PtIr (R-3m), superlattice with a 1 + 1 repeat by DFT (LDA) → (ρλ)_c 3.870 10⁻¹⁶ Ω m²
AgLi (R-3m), superlattice with a 2 + 2 repeat by DFT-PBEsol → (ρλ)_c 17.85 10⁻¹⁶ Ω m²
OsRu (P-6m2), superlattice with a 1 + 1 repeat by DFT-r2SCAN → (ρλ)_c 4.176 10⁻¹⁶ Ω m²
hcp hafnium metal by DFT-PBE → (ρλ)_c 11.79 10⁻¹⁶ Ω m²
titanium monoaluminide (P-3m1), superlattice with a 2 + 2 repeat by DFT-PBEsol → (ρλ)_c 29.09 10⁻¹⁶ Ω m²
AuAg (P4/mmm), superlattice with a 1 + 1 repeat by PW91 → (ρλ)_c 10.36 10⁻¹⁶ Ω m²